First-principles data

We ran PBE0-D3(BJ)//ωB97X-D3(BJ) on the gas-phase dissociation CuCl(NCMe) → CuCl + MeCN (NCMe: acetonitrile) (remark: not checked against measurements) and found that its bond dissociation energy D_0 is 1.81 eV.

We ran rev-vdW-DF2 on the Rh2Si(1 0 0) surface (Pnma) (outer planes as cut: Rh/Si/Si/Rh at depths of 0.0/0.3/0.7/1.0 Å, axes: 5.5 × 3.9 × 7.4 Å) (remark: not checked against measurements) and found that its surface energy per unit area (at mid-range chemical potentials) is 2.11 J/m2, its surface energy per unit area (Si-poor limit) is 2.24 J/m2 and its surface energy per unit area (Si-rich limit) is 1.98 J/m2.

When an isolated pair of neutral Rh and Re atoms (lowest electronic state found, spin-unrestricted) is calculated with scalar-relativistic Hartree-Fock (remark: unlike r2SCAN's), the net number of unpaired spins at a separation of 0.8 Å is 6, the net number of unpaired spins at a separation of 0.9 Å is 6, the net number of unpaired spins at a separation of 1 Å is 6, the net number of unpaired spins at a separation of 1.1 Å is 6, the net number of unpaired spins at a separation of 1.2 Å is 6 and the net number of unpaired spins at a separation of 2.2 Å is 6.

When the first transition state in the aqueous oxidation of the Si-Si bond of SiF2-Si on an edge of a ten-atom cage cut from silicon and capped with H, as on a (100) face (a cluster model of silicon) by peracetic acid (3 further explicit waters, etchant at 1 mol/L, multistep oxidation; at this point: Si-O forms and H transfer) is calculated with ωB97M-V/SMD//B3LYP-D4, the Wiberg bond order between the central Si and the leaving Si is 0.92, the IAO net charge q(Si) of the central atom is 1.18 e, the IAO atomic charge on the departing Si atom is -0.01 e and the Wiberg index for the partially formed Si-O bond is 0.23.

When the Re(CO)5Br crystal (molecular crystal in the Pnma structure, primitive cell containing 4 formula units) is calculated with rev-vdW-DF2 (remark: this method missed its lab check on differences between like compounds; this functional's sublimation energies depend on the pseudopotentials), the ΔE_sub (static, no vibrations) is 87.2 kJ/mol, the enthalpy of sublimation at 298 K is 82.4 kJ/mol, the negative of the intermolecular lattice energy is 88.9 kJ/mol and the conformational energy change from the in-crystal to the relaxed gas-phase geometry is -1.8 kJ/mol.

We ran rev-vdW-DF2 on CHCHCHCHCC on Mo(111) and found that its net adsorbate charge (Bader partitioning of the electron density) is -2.27 e, its adsorption-induced work function shift Δφ for a surface area of 1.2 nm² per adsorbate is -0.15 eV and its harmonic ν_max of the adsorbate is 3040 cm-1.

We ran ωB97M-V/SMD//B3LYP-D4 on the intermediate in the aqueous cleavage of the Si-Si bond of SiH2F-SiH3 (a cluster model of silicon) by HF (3 further explicit waters, etchant at 1 mol/L, associative path; at this point: adduct) and found that its Wiberg bond order between the central Si and the leaving Si is 0.96, its IAO net charge q(Si) of the central atom is 0.95 e and its IAO atomic charge on the departing Si atom is 0.32 e.

We ran r2SCAN+rVV10//rev-vdW-DF2 on the loss of the acac ligand from Al(acac)I2* yielding AlI2* + acac* on the Al/Co termination of CoAl(110) (acac: acetylacetonate) (remark: the same calculation in rev-vdW-DF2 missed its lab check; an adsorbate has partly split; the program warned about an electronic state; the barrier may be far too high, as the path may not begin at the reactant's lowest pose; the slab's lower magnetic state isn't used) and found that its activation barrier relative to the adsorbed reactant is 1.62 eV.

When a surface O atom (bonded to 2 Al, and to Hf of the adsorbate; accepting an H bond from O; level with the adsorbate-free surface's top heavy atom) beside the adsorbed product of the step O-Hf(NEtMe)3* + H2O → O-Hf(NEtMe)2(OH)* + HNEtMe (earlier: Hf(NEtMe)4 binds at O-H and loses NEtMe as HNEtMe) on (0001)-oriented α-Al2O3 with its surface hydroxylated to 15.3 bridging OH per nm² (adsorbed at an areal density of 0.73/nm²) is calculated with PBEsol ΔSCF on r2SCAN+rVV10 geometries (remark: its lab check passed, but had no case like this; the product may have lower forms), the O 1s XPS binding energy referred to the vacuum level of the surface before adsorption and calibrated to a single measured peak is 533.66 eV and the oxygen 1s core-electron binding energy shift (ΔCEBE) from the same level in the substrate is -0.68 eV.

We ran harmonic transition-state theory on RPBE//rev-vdW-DF2 on the reaction NH2* → NH* + H* on Si-terminated ZrSi2(021) (axes c < a < b) and found that its log10(k1/s⁻¹), forward step, T = 200 °C is -0.3, its log10(k1/s⁻¹), forward step, T = 300 °C is 2.1, its log10(k1/s⁻¹), forward step, T = 400 °C is 3.7 and its log10 of the reverse rate constant in s⁻¹ at 300 °C, per site at unit coverages is 1.6.

When the reaction SiH2Cl2(g) + Cl* → H* + SiHCl3(g) (exchange with a surface group; the two bonds swap partners) at a surface Ge atom on Cl-covered Ge(111) (1.25 nm² cell) is calculated with r2SCAN+rVV10 (remark: not checked against measurements), the transition-state energy relative to the adsorbed state is 1.88 eV, the ETS − E(separated reactants) is 1.64 eV, the reverse activation energy from the adsorbed products is 2.25 eV and the maximum uphill energy along the full pathway through desorption, from any state to any later one is 1.88 eV.

When an unsupported 5-cation-layer (111) slab cleaved from ferroelectric o-ZrO2 (Pca21) (c-axis polarization, substitution of 2 F for one O on both sides of the slab (1 per side, cell area 46 Å²)) is calculated with r2SCAN+rVV10 (remark: not checked against measurements; it may have no barrier to the lower form; only metastable), the mean bond length of F bound to 1 cation (at the polarization's positive face) is 1.92 Å, the mean Bader charge of F bound to 1 cation (at the polarization's positive face) is -0.70 e, the average M–F_2c bond length on the positive polar face is 2.18 angstrom, the mean Bader charge of 2-coordinate fluorine at the positively polarised face is -0.78 e, the average M–O_3c bond length on the positive polar face is 2.15 angstrom and the mean Bader charge of 3-coordinate oxygen at the positively polarised face is -1.32 e.

We ran HSE06 on ZrCuSiAs (P4/nmm) (r2SCAN structure) and found that its average Fermi velocity is 8.16 ×10⁵ m/s.

We ran LAK + Boltzmann transport with a constant relaxation time on molybdenum tetraphosphide (C2/c) (at the r2SCAN equilibrium geometry, lattice constants ordered a < c < b) (remark: the same calculation in r2SCAN missed its lab check on Hall coefficients for a constant mean free path; its Fermi surface is small, so slight doping could change this greatly; a component's sign depends on the scattering that is assumed) and found that its ordinary ⟨RH⟩ (295 K, B → 0, orientation average) is -41.7 ×10⁻¹⁰ m³/C.

When the cyclopentadienyl detachment step on Al–Ir-terminated IrAl(110) (Al(CH3CH(CH2)CH3)2(Cp)* → Al(CH3CH(CH2)CH3)2* + (Cp)*) is calculated with harmonic transition-state theory on RPBE//rev-vdW-DF2, the log10(k1/s⁻¹), forward step, T = 200 °C is 9.9, the log10(k1/s⁻¹), forward step, T = 300 °C is 10.6, the log10(k1/s⁻¹), forward step, T = 400 °C is 11.1, the log10 of the reverse rate constant in s⁻¹ at 300 °C, per site at unit coverages is 7.9 and the log10 of the reactive sticking probability at 300 °C is -4.4.

We ran r2SCAN+rVV10 on HfI4 adsorbed on amorphous HfO2 surface bearing 6.7 OH groups per nm² (1.19 nm² surface unit cell) (remark: one patch of a glass that a learned potential made) and found that its change in the cell's dipole moment on adsorption (positive if its positive end points outward) is -1.03 e Å, its zero-point vibrational energy correction to E_ads is 0.03 eV and its adsorption entropy ΔS_ads at 250 °C and 1 bar, harmonic approximation is -200 J/(mol K).

We ran r2SCAN ΔSCF on r2SCAN+rVV10 geometries on an Al atom (in AlClH2N; bonded to N and Cl, and to 3 N of the surface) of the adsorbed product of the step N-AlMeCl* + NH3 → N-AlCl(NH2)* + CH4 (earlier: AlMe2Cl monomer binds at N-H and loses Me as CH4) on β-Si3N4(0001) slab terminated by 6.0 NH2 and 6.0 NH per square nanometer of surface (adsorbed at an areal density of 0.67/nm²) (remark: not checked against measurements; the product may have lower forms) and found that its chemical shift of the aluminum 2p3/2 binding energy relative to aluminum bound to 2 C and Cl in vapour-phase dimethylaluminium chloride is -2.85 eV, its initial-state part of the Al 2p3/2 shift (relative to Al bonded to 2 C and Cl in gaseous AlMe2Cl) is -1.44 eV and its final-state (screening) part of the Al 2p3/2 shift (relative to Al bonded to 2 C and Cl in gaseous AlMe2Cl) is -1.41 eV.

When a 3-layer stack of α-In2Se3 (fourfold side down) in AbBcA BaAcB AbBcA stacking (sites lettered from the bottom, anions in capitals) is calculated with optB86b-vdW (remark: not checked against measurements), the lattice const. (fixed to the 1L value) is 4.047 angstrom.

We ran r2SCAN-D4//PBE0-D3(BJ) on the gas-phase reaction Mg(NHMe)2 → MgH(NHMe) + HN=CH2 (remark: not checked against measurements) and found that its reaction enthalpy at 298 K is 154.0 kJ/mol.

We ran HSE06 on r2SCAN geometries on an O atom (neighbours Zn at 1.99 Å (which has 4 O), Zn at 1.99 Å (4 O), Zn at 2.08 Å (4 O), In at 2.08 Å (4 O); 2.57 Å from the defect) at interstitial H (charge -1; as H on metal; nearest metals Zn at 1.7 Å, Zn at 1.7 Å, Zn at 2.6 Å, In at 3.0 Å and Zn at 3.1 Å) in amorphous In-Zn oxide (In:Zn = 1:3) (remark: such values missed their lab check; a learned potential made the glass; usually not the lowest form at this charge; includes a lasting rearrangement of the glass) and found that its oxygen-17 quadrupolar coupling C_Q is -1.99 MHz and its asymmetry ηQ of the quadrupole coupling tensor is 0.26.

We ran harmonic transition-state theory on rev-vdW-DF2 on SiN(C(CH3)(NCH3))(CH3)* + H* formation from SiHN(C(CH3)(NCH3))(CH3)* on a (111)-oriented Cu surface (remark: this method missed its lab check on barriers) and found that its log10(k1/s⁻¹), forward step, T = 200 °C is 9.2, its log10(k1/s⁻¹), forward step, T = 300 °C is 9.9, its log10(k1/s⁻¹), forward step, T = 400 °C is 10.4 and its log10 of the reverse rate constant in s⁻¹ at 300 °C, per site at unit coverages is 9.7.

When Si_Zr in zirconium nitride (Fm-3m) (chemical-potential range limited by precipitation of the pure elements or by vacancies forming spontaneously, without other compounds as competing phases) is calculated with r²SCAN (remark: not checked against measurements), the defect formation energy of dissolved Si, Zr-rich chemical potentials, bulk Si reference is 4.76 eV and the defect formation energy of dissolved Si, N-rich chemical potentials, bulk Si reference is 2.54 eV.

When the isolated neutral I–Hg diatomic system (lowest electronic state obtained, classical binary collision, repulsive part of the potential only, energy in the centre-of-mass frame) is calculated with scalar-relativistic PBE0 (remark: not checked against measurements), the momentum-transfer cross section at 100 eV is 5.96 Å², the momentum-transfer cross section at 300 eV is 3.95 Å², the momentum-transfer cross section at 1000 eV is 2.31 Å² and the momentum-transfer cross section at 3000 eV is 1.29 Å².

We ran optB88-vdW//rev-vdW-DF2 on the reaction Ru(cymene)(chd)* → Ru(cyclo[CH2CHCHCHCHCH])(cymene)* + H* on Ru(10-11) (chd: 1,3-cyclohexadiene, cymene: p-cymene) (remark: this method puts whole depositions too far uphill) and found that its ΔE_rxn (species adsorbed separately) is -3.17 eV.